First-principles data

Measurements on HfO2 (PbCl2 type, Pnma) find a bulk modulus of 340 GPa. At the r²SCAN level, hafnia (Pa-3) shows a bulk modulus of 256 GPa.

According to PET-MAD-S 1.6 (machine-learned potential), Al5PAs4 (R3m) has a bulk modulus of 70 GPa.

At the GGA-PBE level, Sc2PBr3 (P4/mmm) shows a bulk modulus of 54 GPa.

At the PBE+D3(BJ) level, Mg2CdCl6 (magnesium cadmium chloride) (C2/m) shows a bulk modulus of 22 GPa.

At the MACE-MPA-0 (machine-learned potential) level, La3GaN4 (lanthanum gallium nitride) (Pm-3m) shows a bulk modulus of 116 GPa.

In the lab, MnS (Fm-3m) shows a bulk modulus of 72 GPa (alabandite, powder, isothermal, static compression). According to MACE-MPA-0 (machine-learned potential), alpha-manganese(II) sulfide (Fm-3m) (remark: not the ground state) has a bulk modulus of 54 GPa.

In experiments on AlSb (F-43m), the bulk modulus is 58.17 GPa. At the GGA-PBE level, cubic aluminum antimonide shows a bulk modulus of 49 GPa.

At the GGA-PBEsol level, YLuO3 (yttrium lutetium oxide) (P3m1) shows a bulk modulus of 160 GPa.